Q: What does r2SCAN give for W2RuCo5 (Amm2, No. 38) (-1.5% [010] uniaxial strain)?
A: The cell length a is 4.124 Å, the lattice constant b is 5.067 Å, the lattice parameter c is 8.954 Å, the mass density is 13.55 g/cc, the average distance from each atom to its closest neighbor is 2.489 Å and the minimum first-shell coordination distance d_min of W is 2.503 Å.

Task: estimate the HSE06 result for MgAg2ZrSe4 (I-4, No. 82).
Answer: cell length a 6.096 Å, lattice parameter c 11.93 Å, mass density 4.846 g/cc, average distance from each atom to its closest neighbor 2.581 Å, minimum first-shell coordination distance d_min of Zr 2.540 Å and longest Zr bond length in the first coordination shell 2.540 Å